First-principles data

Formula & Space group & Case & Functional & Remark & Result \\
\hline
clean m-HfO2(001) & - & O atom (bonded to C and Si, and to 2 Hf of the surface) of intact adsorbed Si(OEt)4, adsorption density 0.95 nm⁻² & PBEsol ΔSCF on r2SCAN+rVV10 geometries & not checked against measurements; the surface is metastable, as it has a lower form; partly dissociated, with a bond stretched by over 18%; at best metastable, as a reacted form is lower & O 1s CLS (ref. O bonded to C and Si in Si(OEt)4 gas) 0.06 eV \\
HfO2-on-silicon system with (001) substrate orientation & - & O atom (bonded to 2 Si at 1.68 to 1.69 Å and 1 Hf at 2.72 Å; 4.3 Å from the defect's centre; 0.4 Å into the amorphous HfO2 from the interface) at a Si dangling bond (backed by three Si) with N in place of the Si (charge 0; 1.0 Å into the Si from the interface) in a stack & r2SCAN ΔSCF on HSE06 geometries & atoms' shifts narrowly missed their lab check; one small model of the interface & O 1s binding energy shift relative to the average inside the defect-free amorphous HfO2 1.37 eV \\
amorphous ternary oxide containing indium and zinc in a mole ratio of 2 to 1 & - & O atom (of those within 4 Å) whose 1s level changes most at interstitial H (charge -1) & HSE06 ΔSCF on r2SCAN geometries & not checked against measurements; a learned potential made the glass; without the cell's charged background, about 0.2 eV higher per unit of positive charge; some sites may ionize in a larger cell; some sites aren't minima in HSE06; some sites include a lasting rearrangement of the glass; most sites probably have a lower form & site-averaged oxygen 1s core-electron binding energy shift (ΔCEBE) for the 10 sites bonded to 3 indium and 1 zinc atoms, relative to the oxygen mean in the defect-free film -0.28 eV; avg. ΔBE(O 1s) (4 sites bonded to 4 In, vs. mean O BE of the defect-free film) -0.11 eV; site-averaged oxygen 1s core-electron binding energy shift (ΔCEBE) for the 3 sites bonded to 1 indium and 2 zinc atoms, relative to the oxygen mean in the defect-free film -0.42 eV \\
amorphous indium gallium zinc oxide with an atomic ratio of In:Ga:Zn = 4:1:1 & - & O atom (neighbours In at 2.08 Å (which has 4 O), In at 2.19 Å (5 O), In at 2.22 Å (5 O); 2.12 Å from the defect) at an O vacancy with one H 4.0 Å away (charge -1; as H on metal; the missing O was bonded to 4 In; the metals nearest to the vacant site are In at 1.7 Å, In at 1.9 Å, In at 2.0 Å, Zn at 3.7 Å and Ga at 3.8 Å) & HSE06 ΔSCF on r2SCAN geometries & not checked against measurements; a learned potential made the glass; metals trap two of the electrons, and in HSE06 such forms are almost never as stable as charge +1; without the cell's charged background, about 0.2 eV higher per unit of positive charge & O 1s core-level binding energy shift relative to the O average in the defect-free film -0.84 eV \\
Si(001)/SiO2/HfO2 stack & - & O atom (bonded to 2 Hf at 1.95 to 2.06 Å with an angle of 107°; 2.0 Å from the defect's centre; 3.1 Å into the amorphous HfO2 from the SiO2/HfO2 interface nearest the channel's upper face) at an O vacancy (charge +2; 4.5 Å into the amorphous HfO2 from the SiO2/HfO2 interface nearest the channel's upper face) in a stack & HSE06 ΔSCF & atoms' shifts narrowly missed their lab check; one small model of the interface; includes a wider rearrangement of the stack; a final state kept from drawing electrons into an empty level; includes this model's interface dipole & O 1s core-electron binding energy (CEBE) minus its mean inside the amorphous SiO2 on the channel's top face without the defect -2.08 eV \\
amorphous ternary oxide containing indium and gallium in a mole ratio of 3 to 1 & - & O atom (of a hydroxyl; neighbours In at 2.14 Å (which has 6 O), In at 2.16 Å (5 O); H at 0.991 Å; 0.99 Å from the defect) at interstitial H (charge -1; as a hydroxyl; nearest metals Ga at 2.4 Å, In at 2.4 Å, In at 2.5 Å, In at 2.7 Å and In at 3.5 Å) & r2SCAN ΔSCF & a learned potential made the glass; metals trap two of the electrons, and in HSE06 such forms are almost never as stable as charge +1; includes a lasting rearrangement of the glass; without the cell's charged background, about 0.2 eV higher per unit of positive charge & O 1s core-level binding energy shift relative to the O average in the defect-free film 1.09 eV \\
ZrO2(001) (monoclinic, hydroxylated, bridging OH at 7.5 nm⁻²) & - & O atom (in C4H13HfN2O; bonded to H and Hf, and to Zr of the surface) of the adsorbed product of the step O-Hf(NMe2)3* + H2O → O-Hf(NMe2)2(OH)* + HNMe2 (earlier: Hf(NMe2)4 binds at O-H and loses NMe2 as HNMe2), adsorption density 0.93 nm⁻² & HSE06 ΔSCF on r2SCAN+rVV10 geometries & not checked against measurements; the product may have lower forms & oxygen 1s core-electron binding energy shift (ΔCEBE) from O bonded to 2 H in gaseous H2O -3.16 eV \\
zircon-type HfSiO4 & - & interstitial H complexed with Si on the Hf site, charge -1, atom: O with 2 Si at 1.66 to 1.67 Å and 1 Hf at 2.30 Å, 1.7 Å from the defect & HSE06 ΔSCF on r2SCAN geometries & such values missed their lab check & O 1s core-level shift (CLS) referenced to the ideal bulk crystal 1.22 eV \\
amorphous ternary oxide containing indium and gallium in a mole ratio of 1 to 2 & - & O atom (of a hydroxyl; neighbours Ga at 2.00 Å (which has 5 O), Ga at 2.14 Å (6 O), In at 2.32 Å (5 O); H at 0.987 Å; 0.99 Å from the defect) at interstitial H (charge -1; as a hydroxyl; nearest metals Ga at 2.5 Å, Ga at 2.5 Å, Ga at 2.5 Å, Ga at 2.6 Å and In at 2.8 Å) & HSE06 ΔSCF on r2SCAN geometries & a learned potential made the glass; metals trap two of the electrons, and in HSE06 such forms are almost never as stable as charge +1; includes a lasting rearrangement of the glass; without the cell's charged background, about 0.2 eV higher per unit of positive charge & O 1s core-level binding energy shift relative to the O average in the defect-free film 0.59 eV \\
orthorhombic Hf0.5Zr0.5O2(100)/amorphous SiO2 stack & - & O atom (bonded to 1 Si at 1.59 Å and 1 Hf at 2.03 Å with an angle of 119°; 2.6 Å from the defect's centre; 1.1 Å into the amorphous SiO2 from the interface) at an O vacancy with added N (charge +1; 0.6 Å into the orthorhombic Hf0.5Zr0.5O2 from the interface) in a stack & HSE06 ΔSCF & atoms' shifts narrowly missed their lab check; one small model of the interface; the alloy is an ordered stand-in; includes a wider rearrangement of the stack & O 1s core-level shift relative to the same atom in the defect-free structure 0.26 eV \\
a-SiO2 between two TaN(001) contacts (4.0 extra O/nm²) & - & added O atom (bonded to 5 Ta at 2.18 to 2.59 Å; in the electrode's outer plane) at O on N's site (in the electrode's outer plane) in a stack & PBEsol ΔSCF on r2SCAN geometries & atoms' shifts narrowly missed their lab check; one small model of the interface; the shift's zero is unsure by a few tenths of an eV & ΔBE(O 1s) vs. the defect-free a-SiO2 average at 3–5.5 Å from the metal -1.24 eV; initial-state part of the O 1s XPS chemical shift, measured from the mean line position 3–5.5 Å away from the metal in amorphous SiO2 with the defect absent 1.08 eV; final-state binding-energy shift ΔE_final of O 1s w.r.t. the site average in pristine a-SiO2 at a distance of 3 to 5.5 Å from the metal -2.32 eV \\
amorphous ternary oxide containing gallium and zinc in a mole ratio of 1 to 5 & - & O atom (neighbours Ga at 1.80 Å (which has 4 O), Zn at 1.89 Å (4 O), Zn at 1.90 Å (4 O)), melt-quench model no. 3, without defects & LAK ΔSCF on r2SCAN geometries & not checked against measurements; a learned potential made the glass & O 1s core-level binding energy shift relative to the O average in the defect-free film -0.14 eV \\
amorphous HfO2 on amorphous InGa3Zn2O8 & - & O atom (bonded to 2 Ga at 1.96 to 1.99 Å, 1 In at 2.07 Å and 1 Zn at 2.15 Å; 4.0 Å from the defect's centre; 2.6 Å into the amorphous InGa3Zn2O8 from the interface) at an O vacancy with 2 N in place of 2 O beside it (charge 0; 0.2 Å into the amorphous InGa3Zn2O8 from the interface) in a stack & r2SCAN ΔSCF on HSE06 geometries & atoms' shifts narrowly missed their lab check; one small model of the interface; includes a wider rearrangement of the stack; atoms move off their sites & O 1s core-level shift relative to the same atom in the defect-free structure 0.76 eV \\
amorphous Al2O3 film with W(110) top and bottom electrodes and 6.2 × 10¹⁴ cm⁻² of extra oxygen & - & O atom (bonded to 3 Al at 1.70 to 1.86 Å; 2.7 Å from the defect's centre; 3.3 Å into the amorphous Al2O3 from the electrode's outer plane) at interstitial O (1.4 Å outside the electrode's outer plane) in a stack & PBEsol ΔSCF on r2SCAN geometries & atoms' shifts narrowly missed their lab check; one small model of the interface; the stack has a lower, rebuilt form; the shift's zero is unsure by a few tenths of an eV & ΔBE(O 1s) vs. the defect-free a-Al2O3 average at 3–5.5 Å from the metal -0.33 eV; initial-state part of the O 1s XPS chemical shift, measured from the mean line position 3–5.5 Å away from the metal in amorphous Al2O3 with the defect absent -0.42 eV; final-state binding-energy shift ΔE_final of O 1s w.r.t. the site average in pristine a-Al2O3 at a distance of 3 to 5.5 Å from the metal 0.09 eV \\
tetragonal SrTiO3 & I4/mcm & Al on Ti's site next to a vacancy of O, charge +1, on the O site with 2 Ti at 1.96 Å and 4 Sr at 2.76 Å, atom: O with 1 Al at 1.78 Å, 1 Ti at 1.93 Å and 4 Sr at 2.75 to 2.80 Å, 1.8 Å from the defect & PBEsol ΔSCF on r2SCAN geometries & such values missed their lab check & O 1s core-level shift relative to the same site in the perfect crystal 0.38 eV; O 1s core-level shift with respect to the site-averaged pristine bulk value 0.39 eV \\
amorphous Ga-Zn oxide (Ga:Zn = 1:2) & - & hydroxyl's O at interstitial H (charge -1; with two electrons trapped on metals) & LAK ΔSCF on r2SCAN geometries & a learned potential made the glass; without the cell's charged background, about 0.2 eV higher per unit of positive charge; some sites may ionize in a larger cell; some sites aren't minima in HSE06; most sites include a lasting rearrangement of the glass; most sites are probably less stable than at charge +1 & avg. ΔBE(O 1s) (6 sites bonded to 2 Zn, vs. mean O BE of the defect-free film) 0.59 eV; avg. ΔBE(O 1s) (8 sites bonded to 3 Zn, vs. mean O BE of the defect-free film) 1.07 eV \\
beta-Si3N4 & P63/m & Hf on Si's site next to interstitial O, charge 0, atom: O with 1 N at 1.49 Å and 1 Hf at 2.03 Å, part of the defect & HSE06 ΔSCF on r2SCAN geometries & such values missed their lab check & ΔEB(O 1s) relative to O_N (q = +1) -2.55 eV \\
amorphous ternary oxide containing gallium and zinc in a mole ratio of 2 to 1 & - & O atom (neighbours Ga at 1.81 Å (which has 4 O), Zn at 1.93 Å (4 O), Zn at 1.95 Å (4 O)), melt-quench model no. 7, without defects & HSE06 ΔSCF on r2SCAN geometries & not checked against measurements; a learned potential made the glass & O 1s core-level binding energy shift relative to the O average in the defect-free film -0.99 eV \\
amorphous ternary oxide containing indium and gallium in a mole ratio of 1 to 1 & - & O atom (neighbours Ga at 1.90 Å (which has 4 O), Ga at 1.94 Å (4 O), Ga at 2.03 Å (6 O), In at 2.38 Å (6 O); 3.9 Å from the defect) at an O vacancy (charge +2; the missing O was bonded to 3 Ga; nearest metals Ga at 2.2 Å, Ga at 2.2 Å, Ga at 2.8 Å, Ga at 2.9 Å and Ga at 3.5 Å) & r2SCAN ΔSCF & not checked against measurements; a learned potential made the glass; without the cell's charged background, about 0.2 eV higher per unit of positive charge & O 1s core-level binding energy shift relative to the O average in the defect-free film 1.12 eV \\
amorphous indium gallium zinc oxide with an atomic ratio of In:Ga:Zn = 3:2:1 & - & O atom (of a hydroxyl; neighbours Ga at 1.95 Å (which has 4 O), In at 2.20 Å (5 O), In at 2.35 Å (6 O); H at 0.990 Å; 0.99 Å from the defect) at interstitial H (charge +1; as a hydroxyl; nearest metals Ga at 2.4 Å, In at 2.5 Å, In at 2.8 Å, In at 2.9 Å and In at 3.0 Å) & r2SCAN ΔSCF & a learned potential made the glass; without the cell's charged background, about 0.2 eV higher per unit of positive charge & O 1s core-level binding energy shift relative to the O average in the defect-free film 2.05 eV \\
SiO2/Si(001) under 1.5% biaxial tension & - & O atom (bonded to 2 Si at 1.62 to 1.69 Å with an angle of 154°; 2.2 Å from the defect's centre; 1.9 Å into the Si from the interface) at a Si vacancy (charge -1; spin moment 1 μB; 2.1 Å into the Si from the interface) in a stack & PBEsol ΔSCF on HSE06 geometries & atoms' shifts narrowly missed their lab check; one small model of the interface; the mean of any spin-split line; atoms move off their sites & O 1s core-level shift relative to the same atom in the defect-free structure -0.92 eV \\
Si(111)-2×2 with adatoms plus rest atoms, clean & - & O atom (in C2H4O2; bonded to C, and to Si of the surface) of reacted acetic acid (inserted into a surface Si-Si bond), adsorption density 0.65 nm⁻² & PBEsol ΔSCF on r2SCAN+rVV10 geometries & not checked against measurements; the real surface's full reconstruction is left out; other products may be lower & O 1s core-electron binding energy shift (ΔCEBE) relative to O bound to C in an isolated AcOH molecule -1.99 eV \\
Al2O3 on InGaZn4O7 (both amorphous) & - & O atom (bonded to 2 Al at 1.75 to 1.84 Å and 2 Zn at 2.01 to 2.12 Å; 0.1 Å into the amorphous Al2O3 from the interface) in a stack & PBEsol ΔSCF on HSE06 geometries & atoms' shifts narrowly missed their lab check; one small model of the interface & ΔEB(O 1s) referenced to the average line position inside the a-Al2O3 layer -0.10 eV; initial-state O 1s core-level shift with respect to the average line position inside the a-Al2O3 0.34 eV; final-state contribution to the O 1s core-level shift relative to the mean line inside the amorphous Al2O3 -0.44 eV \\
ZrHfO4 & Pc & Ti substituting for Hf complexed with N substituting for O, polar orthorhombic phase, Hf and Zr in alternate (001) planes, charge +1, on the O site with 2 Hf at 2.04 to 2.14 Å and 1 Zr at 2.17 Å, atom: O with 1 N at 1.51 Å, 1 Ti at 1.92 Å and 1 Zr at 2.24 Å, 1.5 Å from the defect & r2SCAN ΔSCF & such values missed their lab check & O 1s core-level shift relative to the same site in the perfect crystal 1.98 eV; O 1s core-level shift with respect to the site-averaged pristine bulk value 1.76 eV; initial-state component of the oxygen 1s XPS chemical shift, referenced to the same crystallographic site in the defect-free host 2.20 eV; final-state contribution to the O 1s core-level shift relative to the same site in the perfect crystal -0.22 eV \\
surface-hydroxylated (0001) α-Al2O3 (areal density of bridging OH = 15.3 nm⁻²) & - & O atom (in C4FeO4; bonded to C; 3.8 Å above the adsorbate-free surface's top heavy atom; one of 2 alike) of the adsorbed product of the step Fe(CO)5 → Fe(CO)4* + CO, adsorption density 0.73 nm⁻² & PBEsol ΔSCF on r2SCAN+rVV10 geometries & not checked against measurements; the product may have lower forms; less sure, as electrons probably drifted into a level that the hole pulls down & ΔBE O 1s vs. gaseous Fe(CO)5 reference averaged over 5 O atoms bonded to C -2.60 eV \\
La2O3 on HfO2 (both amorphous) & - & O atom (bonded to 4 La at 2.25 to 3.14 Å; 6.3 Å from the defect's centre; 4.9 Å into the amorphous La2O3 from the other interface) at an O vacancy (charge +1; spin moment 1 μB; 3.5 Å into the amorphous La2O3 from the interface) in a stack & r2SCAN ΔSCF on HSE06 geometries & atoms' shifts narrowly missed their lab check; one small model of the interface; the mean of any spin-split line & O 1s core-level shift relative to the same atom in the defect-free structure 0.08 eV \\
HfO2/SiO2 on Si0.5Ge0.5(001) strained to Si & - & O atom (bonded to 2 Si at 1.61 Å with an angle of 146°; 2.5 Å into the amorphous SiO2 from the Si0.5Ge0.5/SiO2 interface at the channel's upper face) in a stack & r2SCAN ΔSCF on HSE06 geometries & atoms' shifts narrowly missed their lab check; one small model of the interface; the alloy is an ordered stand-in & O 1s core-level shift relative to the mean binding energy inside the amorphous SiO2 on the channel's top face -0.04 eV \\
amorphous Al2O3 on amorphous InGa3Zn2O8 & - & O atom (bonded to 1 S at 1.67 Å and 2 Al at 1.93 to 1.99 Å; bonded to the added S; 0.1 Å into the amorphous InGa3Zn2O8 from the interface) at an O vacancy with added S (charge +2; 1.4 Å into the amorphous InGa3Zn2O8 from the interface) in a stack & PBEsol ΔSCF on HSE06 geometries & atoms' shifts narrowly missed their lab check; one small model of the interface; includes a wider rearrangement of the stack; an unsure alignment; atoms move off their sites & O 1s core-level shift relative to the same atom in the defect-free structure 2.52 eV; initial-state term of ΔEB(O 1s) relative to the same atom in the defect-free model 2.34 eV; ΔEB^final(O 1s), screening term only, vs. the same atom without the defect 0.18 eV \\
amorphous indium gallium zinc oxide with an atomic ratio of In:Ga:Zn = 1:3:6 & - & O atom (neighbours Ga at 1.83 Å (which has 4 O), Ga at 1.84 Å (4 O), Zn at 1.99 Å (4 O)), melt-quench model no. 7, without defects & LAK ΔSCF on r2SCAN geometries & not checked against measurements; a learned potential made the glass & O 1s core-level binding energy shift relative to the O average in the defect-free film 0.14 eV \\
amorphous indium gallium zinc oxide with an atomic ratio of In:Ga:Zn = 1:2:1 & - & O atom (neighbours Zn at 1.86 Å (which has 4 O), Zn at 1.93 Å (4 O), In at 2.08 Å (4 O); 2.63 Å from the defect) at an O vacancy holding one H (charge -1; as H on metal; the missing O was bonded to 1 In, 1 Ga and 1 Zn; nearest metals Ga at 1.6 Å, Zn at 1.7 Å, In at 2.5 Å, Zn at 3.2 Å and Ga at 3.2 Å) & LAK ΔSCF on r2SCAN geometries & not checked against measurements; a learned potential made the glass; metals trap two of the electrons, and in HSE06 such forms are almost never as stable as charge +1; without the cell's charged background, about 0.2 eV higher per unit of positive charge & O 1s core-level binding energy shift relative to the O average in the defect-free film -0.61 eV \\
HfO2-on-germanium system with (001) substrate orientation & - & O atom (bonded to 2 Hf at 1.94 to 1.98 Å with an angle of 165°; 3.3 Å from the defect's centre; 2.3 Å into the amorphous HfO2 from the interface) at a Ge dangling bond (backed by two Ge and one O) with added F (charge 0; 0.2 Å into the amorphous HfO2 from the interface) in a stack & PBEsol ΔSCF on HSE06 geometries & atoms' shifts narrowly missed their lab check; one small model of the interface & O 1s core-level shift relative to the same atom in the defect-free structure -0.20 eV; initial-state term of ΔEB(O 1s) relative to the same atom in the defect-free model -0.30 eV; ΔEB^final(O 1s), screening term only, vs. the same atom without the defect 0.10 eV \\
hexagonal La2O3 & - & Sr substituting for La complexed with Al substituting for La, charge -1, atom: O with 1 Al at 1.79 Å, 2 La at 2.49 to 2.50 Å and 1 Sr at 2.79 Å, 1.8 Å from the defect & r2SCAN ΔSCF & such values missed their lab check & O 1s core-level shift relative to the same site in the perfect crystal 0.20 eV; O 1s core-level shift with respect to the site-averaged pristine bulk value 0.33 eV; initial-state component of the oxygen 1s XPS chemical shift, referenced to the same crystallographic site in the defect-free host -0.15 eV; final-state contribution to the O 1s core-level shift relative to the same site in the perfect crystal 0.35 eV \\